First-principles data

formula  system  functional  remark  isotropic hyperfine constant A_iso of ¹¹⁵In [MHz]  principal value of A(¹¹⁵In) with the smallest magnitude [MHz]  ¹¹⁵In hyperfine interaction along the principal axis of second-strongest coupling [MHz]  strongest principal hyperfine coupling to the indium-115 nucleus [MHz]
a-InGaZnO4 at a low density of 5.53 g/cm³  In atom (neighbours O at 2.01, 2.16, 2.17, 2.22 and 2.29 Å; nearest metal In at 3.25 Å; 4.72 Å from the defect) at an O vacancy holding one H (charge 0; as H on metal; the missing O was bonded to 2 In and 1 Ga; nearest metals Ga at 1.7 Å, In at 2.6 Å, Ga at 2.9 Å, Zn at 3.2 Å and Ga at 3.5 Å)  HSE06 on r2SCAN geometries  not checked against measurements; a learned potential made the glass; it may ionize in a larger cell; this method's Ga and In couplings were 30 to 70% too small in two measured radicals; the isotropic part lacks core polarization; this form is never the stable one in HSE06  157  153  154  162